Within vdW-DF-cx, the neutral point defect Y(Ta) (site 2 of 2) in YScTa₂O₈ (P2) (24-atom host supercell, chemical potentials taken from the elemental phases) (remark: doubtful: it includes the strain energy of another functional's geometry) is found to have a defect formation energy of 4.10 eV.
Within DFT (PBEsol), a neutral O interstitial in ZnO (F-43m) (32-atom cell, O-rich) is found to have a defect formation energy of 1.83 eV.
Within MACE-MPA-0 (machine-learned potential), a neutral Cd-on-Zn antisite (site 1 of 3) in CdZn3S4 (P3m1) (32-atom cell, from the pure elements) is found to have a defect formation energy of 0.43 eV.
Within rVV10, the neutral point defect V(B) (site 2 of 2) in BN (boron nitride) (P-6m2) (N-rich limit, 48-atom supercell) is found to have a defect formation energy of 7.10 eV.
The neutral point defect Fᵢ in SnSi₃ (Cmcm) (Si-rich limit, 32-atom supercell) was studied in DFT-LDA (remark: doubtful: it includes the strain energy of another functional's geometry), where its defect formation energy equals -2.29 eV.
The neutral point defect V(S) (6-fold site) in Ti₂OSSe (P-6m2) (30-atom host supercell, chemical potentials taken from the elemental phases) was studied in PET-OMAD-S (machine-learned potential) (remark: doubtful: it includes the strain energy of another functional's geometry), where its defect formation energy equals 4.29 eV.
The neutral point defect Fᵢ in PbHCl (P6₃/mmc) (24-atom host supercell, chemical potentials taken from the elemental phases) was studied in vdW-DF-C09 (remark: doubtful: it includes the strain energy of another functional's geometry), where its defect formation energy equals -2.32 eV.
Within MACE-MPA-0 (machine-learned potential), a neutral O vacancy in ferroelectric LiTaO3 (R3c) (40-atom cell, from the pure elements) is found to have a defect formation energy of 6.30 eV.
A neutral vanadium-on-Ta antisite defect in TaNbVN₃ (P3) (36-atom host supercell, chemical potentials taken from the elemental phases) was studied in DFT (PBE) (remark: doubtful: it includes the strain energy of another functional's geometry), where its defect formation energy equals 0.46 eV.
Within DFT-LDA, a neutral La vacancy in LaSbTe (P4/nmm) (24-atom cell, from the pure elements) (remark: doubtful: it includes the strain energy of another functional's geometry) is found to have a defect formation energy of 6.30 eV.
The neutral point defect V(Pd) in K₂PdC₂ (P-3m1) (30-atom host supercell, chemical potentials taken from the elemental phases) was studied in r2SCAN+rVV10, where its defect formation energy equals 1.47 eV.
The neutral point defect P(Ga) (next to 3 As and 1 P) in Ga₈PAs₆Sb (Pmm2) (32-atom host supercell, chemical potentials taken from the elemental phases) was studied in DFT (PBEsol), where its defect formation energy equals 2.34 eV.
Within r2SCAN meta-GGA, the neutral point defect Al(As) in Al₃AsSb₂ (Cm) (30-atom host supercell, chemical potentials taken from the elemental phases) (remark: doubtful: it includes the strain energy of another functional's geometry) is found to have a defect formation energy of 3.46 eV.
Within r2SCAN meta-GGA, the neutral point defect Co(Li) in HT-lithium cobalt dioxide (28-atom supercell at +2% equibiaxial strain parallel to (0001), pure elements as reservoirs) (remark: doubtful: it includes the strain energy of another functional's geometry) is found to have a defect formation energy of 8.95 eV.
A neutral O vacancy (site 3 of 6) in InGaAl2O6 (Cm) (30-atom cell, from the pure elements) was studied in PBE+D3(BJ) (remark: doubtful: it includes the strain energy of another functional's geometry), where its defect formation energy equals 3.77 eV.
The neutral point defect Cᵢ in Hf₂NbCN₂ (P3m1) (24-atom host supercell, chemical potentials taken from the elemental phases) was studied in LAK (remark: doubtful: it includes the strain energy of another functional's geometry), where its defect formation energy equals 4.60 eV.
The neutral point defect V(O) (next to 4 Zn) in MgZn₂O₃ (P3m1) (biaxially strained by +0.75% in the (0001) plane ({111} in cubic notation), cell of 24 atoms, elemental reference states) was studied in DFT (PBE), where its defect formation energy equals 3.80 eV.
The neutral point defect V(S) in 2H-moly disulfide (S-rich limit, 24-atom supercell) was studied in PBE+D3(BJ), where its defect formation energy equals 3.31 eV.
The neutral point defect V(Si) (site 2 of 2) in Si₃GeO₈ (C2) (24-atom host supercell, chemical potentials taken from the elemental phases) was studied in PBE+D3(BJ), where its defect formation energy equals 14.69 eV.
The neutral point defect V(Pt) in Pt₂Si₃ (P6₃/mmc) (Si-rich limit, 30-atom supercell) was studied in DFT (PBE) (remark: doubtful: it includes the strain energy of another functional's geometry), where its defect formation energy equals 0.78 eV.
The neutral point defect V(N) (next to 4 Ti and 2 Zr) in ZrTiN (Cmmm) (24-atom host supercell, chemical potentials taken from the elemental phases) was studied in DFT (PBEsol), where its defect formation energy equals 4.43 eV.
Within DFT (PBE), the neutral point defect Ni(Si) in VNiSi (F-43m) (24-atom host supercell, chemical potentials taken from the elemental phases) is found to have a defect formation energy of 0.83 eV.
A neutral Ti vacancy in Sr2TiO4 (Immm) (under -0.75% of biaxial strain in the (100) plane, 35-atom cell, from the pure elements) was studied in MACE-MPA-0 (machine-learned potential), where its defect formation energy equals 14.33 eV.
The neutral point defect V(In) (site 2 of 3) in In₃GaO₆ (R3) (40-atom host supercell, chemical potentials taken from the elemental phases) was studied in DFT (PBE), where its defect formation energy equals 7.60 eV.
Within DFT (PBE), the neutral point defect V(Al) in Hf₆Al₂CN (C2/m) (30-atom host supercell, chemical potentials taken from the elemental phases) (remark: doubtful: it includes the strain energy of another functional's geometry) is found to have a defect formation energy of 2.79 eV.
Within revPBE, the neutral point defect V(Ga) (next to 1 P and 3 Sb) in Ga₂PSb (R3m) (32-atom host supercell, chemical potentials taken from the elemental phases) (remark: doubtful: it includes the strain energy of another functional's geometry) is found to have a defect formation energy of 0.85 eV.
Within DFT (PBEsol), the neutral point defect V(Ru) in 4H-barium ruthenium trioxide (40-atom host supercell, chemical potentials taken from the elemental phases) is found to have a defect formation energy of 1.85 eV.
A neutral O interstitial in GaAl3O6 (R3) (40-atom cell, from the pure elements) was studied in MACE-MPA-0 (machine-learned potential), where its defect formation energy equals 3.49 eV.
The neutral point defect V(Si) (site 5 of 10) in SnGeSi₁₄ (Cm) (32-atom host supercell, chemical potentials taken from the elemental phases) was studied in DFT-LDA, where its defect formation energy equals 2.13 eV.
Within DFT (PBEsol), the neutral point defect V(C) (next to 4 Mo and 2 W) in WMoC₂ (Pmm2) (32-atom host supercell, chemical potentials taken from the elemental phases) is found to have a defect formation energy of 2.51 eV.
Within PET-OMat-S (machine-learned potential), the neutral point defect Sn(Se) (next to 3 Sn) in HfSnS₂Se₂ (P3m1) (24-atom host supercell, chemical potentials taken from the elemental phases) (remark: doubtful: it includes the strain energy of another functional's geometry) is found to have a defect formation energy of 1.26 eV.
A neutral O vacancy (site 4 of 4) in HfSn2SiO8 (Cmm2) (24-atom cell, from the pure elements) was studied in r2SCAN meta-GGA (remark: doubtful: it includes the strain energy of another functional's geometry), where its defect formation energy equals 4.69 eV.